IrNaAs (#129) by r2SCAN -> atomic volume 19 Å3/atom